Computed values

MoOF2/Mo(111) | r²SCAN+rVV10//rev-vdW-DF2 (remark: the same calculation in rev-vdW-DF2 missed its lab check) | ΔE_ads (negative for stable adsorption): -6.42 eV | formation energy relative to Mo(s), HF(g), H2O(g) and H2(g): -5.09 eV